PET-OMat-S (machine-learned potential) run on Co3Ni (P-6m2) finished: volume = 10.8 Å³ per atom
SevenNet-l3i5 (machine-learned potential) run on TiCo6Ge6 (P6/mmm) finished: volume = 13.0 Å³ per atom
GFN1-xTB (tight binding) run on Ti7SiC8 (P3m1) finished: volume = 11.3 Å³ per atom
SevenNet-0 (machine-learned potential) run on Si3GeSn2 (Imm2) finished: volume = 25.4 Å³ per atom